[HSE06] Mn₂(SO₄)(OH)₂ (No. 15): calculated band gap = 4.85 eV